Simulation summary

| crystal | case | method | remark | result |
|---|---|---|---|---|
| Si-N cleavage reaction in the SiN_x wet etch by aqueous HF (model cluster Si(NH2)(OH)2-N(SiH3)2) | 3 additional explicit water molecules, 1 M etchant, associative mechanism | ωB97M-V/SMD//B3LYP-D4 | this method missed its lab check | electronic energy of TS3 (H transfer) relative to the separated reactants -22.6 kJ/mol |
| Ga–P bond oxidation in Ga(OH)2(H2O)-PH2 (GaP cluster model) by aqueous H2O2 | non-concerted oxidation, 1 mol dm⁻³ etchant, no further explicit water molecules | ωB97M-V/SMD//B3LYP-D4 | this method missed its lab check; probably too high, as this functional overestimates saddles with a long O-O bond; includes the metal's uptake of water; the metal may hold too few waters | electronic energy of the third transition state relative to the separated reactants (P-O forms, Ga-P breaks, O-O breaks and H transfer) 59.9 kJ/mol |